Cl hopping between interstitial positions in cubic trinickel silicide (Pm-3m) was studied in RPBE on rescaled r2SCAN geometries (remark: not checked against measurements; the small cell strains the interstitial, raising its energy; the small cell strains the saddle, raising its energy; reaching this path from the most stable site may cost more), where its classical energy barrier to three-dimensional migration (no ZPE) equals 0.12 eV and its ZPE-corrected 3D migration barrier (ZPE from r2SCAN) equals 0.11 eV.